First-principles data

Within BEEF-vdW, orthorhombic CrB (remark: doubtful: it includes the strain energy of another functional's geometry) is found to have a formation energy of -0.5 eV/atom. Experiment gives CrB (Cmcm) a formation enthalpy of -75.3 kJ/mol (298.15 K).

Within r2SCAN+D3(BJ), monoclinic TiHfTe4 (No. 10) is found to have a formation energy of -0.9 eV/atom.

MoNi (Pmma) was studied in TM (remark: doubtful: it includes the strain energy of another functional's geometry), where its formation energy equals 0.0 eV/atom.

Within AM05, monoclinic Ga2PSb (No. 8) is found to have a formation energy of -0.2 eV/atom.

Within r²SCAN, PtMn2Ni2 (P4/n) (2 + 2 superlattice) is found to have a formation energy of 0.2 eV/atom.

tetragonal Pd2VTa5 (No. 115) was studied in PBEsol, where its formation energy equals -0.1 eV/atom.

Within HSE06, orthorhombic Ru2Mn2ScLuGe4 (No. 21) (remark: doubtful: it includes the strain energy of another functional's geometry) is found to have a formation energy of -0.6 eV/atom.

Within WC, hexagonal InYCO (No. 186) (remark: doubtful: it includes the strain energy of another functional's geometry) is found to have a formation energy of -1.2 eV/atom.

MnCoGe (P63/mmc) was studied in PBEsol, where its formation energy equals -0.2 eV/atom.

monoclinic In2AgCuTe4 (No. 6) (m/n superlattice, m = 2, n = 2) was studied in SOGGA (remark: doubtful: it includes the strain energy of another functional's geometry), where its formation energy equals -0.1 eV/atom.

A sheet of Mn2Ga2Se5 was studied in r²SCAN (remark: not the ground state; doubtful: it includes the strain energy of another functional's geometry), where its formation energy equals -0.8 eV/atom.

orthorhombic InTiCu6 (No. 25) (m/n superlattice, m = 1, n = 1) was studied in HSE06, where its formation energy equals 0.0 eV/atom.

Within optPBE-vdW, trigonal Ba2H2O2BrCl (No. 156) (m/n superlattice, m = 1, n = 1) is found to have a formation energy of -2.3 eV/atom.

monoclinic GaAl2WTiHf (No. 8) (m/n superlattice, m = 1, n = 1) was studied in PET-OMat-S (machine-learned potential), where its formation energy equals -0.3 eV/atom.

Within RPA@r2SCAN, rhombohedral Ni3RuTaTi (No. 160) is found to have a formation energy of -0.2 eV/atom.

Within MACE-MPA-0 (machine-learned potential), orthorhombic ZnNiSc (No. 74) is found to have a formation energy of -0.4 eV/atom.

Within r²SCAN, orthorhombic InIr2Ca2 (No. 71) is found to have a formation energy of -0.6 eV/atom.

Within SevenNet-l3i5 (machine-learned potential), tetragonal Cu2AuNiPt2Fe2 (No. 115) (m/n superlattice, m = 2, n = 2) is found to have a formation energy of -0.1 eV/atom.

Within r²SCAN, TaAuCoCd (I-4m2) (remark: doubtful: it includes the strain energy of another functional's geometry) is found to have a formation energy of 0.1 eV/atom.

Within MS1, CdZr3 (I4/mmm) (remark: doubtful: it includes the strain energy of another functional's geometry) is found to have a formation energy of -0.1 eV/atom.

L12 Ni3Sn was studied in r2SCAN+rVV10, where its formation energy equals -0.2 eV/atom. In experiments on Ni3Sn (P63/mmc), the formation enthalpy is -97.3 kJ/mol (298 K).

Within PBEsol, D03 GaFe3 is found to have a formation energy of -0.1 eV/atom.

monoclinic Al2Pt3Co (No. 8) was studied in PBEsol, where its formation energy equals -0.6 eV/atom.

Within HSE06, Cr2As (Fm-3m) (remark: not the ground state; doubtful: it includes the strain energy of another functional's geometry) is found to have a formation energy of 0.2 eV/atom.

trigonal BiIn4 (No. 164) was studied in vdW-DF3-opt2 (remark: doubtful: it includes the strain energy of another functional's geometry), where its formation energy equals 0.0 eV/atom.

tetragonal Pt2CrV (No. 123) (m/n superlattice, m = 1, n = 1) was studied in PBEsol, where its formation energy equals -0.3 eV/atom.

LaCuZn2Si (Imm2) was studied in AM05 (remark: doubtful: it includes the strain energy of another functional's geometry), where its formation energy equals -0.4 eV/atom.

hexagonal CdSe (No. 194) was studied in PBEsol, where its formation energy equals -0.4 eV/atom. Measurements on CdSe (P63mc) find a formation enthalpy of -32.6 kcal/mol (300 K).

hexagonal AgCuY2O4 (No. 187) (m/n superlattice, m = 1, n = 1) was studied in MACE-MPA-0 (machine-learned potential), where its formation energy equals -2.5 eV/atom.

tetragonal Nb2NaKO6 (No. 123) (m/n superlattice, m = 1, n = 1) was studied in SevenNet-0 (machine-learned potential), where its formation energy equals -2.4 eV/atom.

cubic PbFeNbLi (No. 216) was studied in PBEsol, where its formation energy equals 0.0 eV/atom.

orthorhombic NiCuCo2Mo4 (No. 25) (m/n superlattice, m = 1, n = 1) was studied in r2SCAN+rVV10, where its formation energy equals 0.2 eV/atom.